Computed values

AM05 run on BaAg2SnSe4 [I222], (010)-oriented surface, 7.4 Å slab finished: conduction band minimum below the vacuum level = 3.72 eV
PBE+D3(BJ) run on MgO [Fm-3m], neutral O monovacancy (VO), supercell size: 32 atoms, chemical potential limit: O-rich (remark: doubtful: it includes the strain energy of another functional's geometry) finished: formation enthalpy = 6.91 eV
r2SCAN+D3(BJ) run on ordered GaSe0.75S0.25 [P3m1], neutral Se monovacancy (VSe) (site 1 of 3), 32-atom cell, chemical potentials of the pure elements finished: formation enthalpy = 3.18 eV
GGA-PBEsol run on Mn2P [P-62m], (10-10)-oriented surface, 20.8 Å slab finished: mean nearest-neighbor separation = 2.286 Å, film thickness (nucleus to nucleus) = 19.36 Å, minimum atomic pair distance r_min = 2.217 Å